[r2SCAN+D3(BJ)] alpha-UO3(10-10) in P-3m1, film thickness 9.8 Å: ionization energy = 7.7 eV